* rhombohedral Ti2Se3 in R-3c, (10-11) slab, film thickness 10.3 Å: PBEsol surface formation energy 0.87 J/m²
* Pd5Zn2Si in Pbam, (100) surface, 13.4 Å film: PBEsol surface formation energy 1.60 J/m²
* tetragonal RuRh2Pt in I4/mmm, (100) slab, film thickness 9.5 Å: HISS+SOC (remark: doubtful: it includes the strain energy of another functional's geometry) surface formation energy 2.92 J/m²
* hexagonal ScCuIn in P-62m, (10-10) slab, film thickness 6.3 Å: HISS (remark: doubtful: it includes the strain energy of another functional's geometry) surface formation energy 1.58 J/m²
* half-Heusler HfPtPb, (110) slab, film thickness 11.3 Å: LDA (remark: doubtful: it includes the strain energy of another functional's geometry) surface formation energy 1.83 J/m²
* orthorhombic Ti3Ru3Ni2Al2 in Amm2, (010) slab, film thickness 4.1 Å: r2SCAN+rVV10 surface formation energy 2.51 J/m²
* rhombohedral CaZnSbH in R3m, (11-20) slab, film thickness 4.3 Å: PBEsol surface formation energy 0.52 J/m²
* orthorhombic Cd4HgS5 in Imm2, (100) slab, film thickness 8.3 Å: WC surface formation energy 0.43 J/m²
* CsCl-type ThSe, (110) slab, film thickness 10.2 Å: HSEsol (remark: doubtful: it includes the strain energy of another functional's geometry) surface formation energy 1.23 J/m²
* L10 NbIr, (101) slab, film thickness 11.4 Å: r2SCAN (remark: doubtful: the cells may differ in a second way, such as a distortion that only some of them made, so their differences needn't come from the stated change) surface formation energy 2.28 J/m²
* orthorhombic CaPdCd in Pnma, (100) slab, film thickness 10.8 Å: HSEsol (remark: doubtful: it includes the strain energy of another functional's geometry) surface formation energy 1.15 J/m²
* PdHg in P213, (001) surface, 5.2 Å film: PBEsol surface formation energy 0.88 J/m²
* monoclinic CuAlSSe in Cc, (010) slab, film thickness 11.5 Å: PBEsol surface formation energy 0.53 J/m²
* NiWP2 in P63/mmc, (10-10) surface, 5.7 Å film: PET-OMat-S (machine-learned potential) surface formation energy 1.54 J/m²
* orthorhombic Ni5As2 in Ibam, (010) slab, film thickness 11.2 Å: HSE12s (remark: doubtful: it includes the strain energy of another functional's geometry) surface formation energy 1.57 J/m²
* tetragonal Sc5ZrIn4 in P4/mmm, (110) slab, film thickness 4.6 Å: HSE06 (remark: doubtful: it includes the strain energy of another functional's geometry) surface formation energy 1.11 J/m²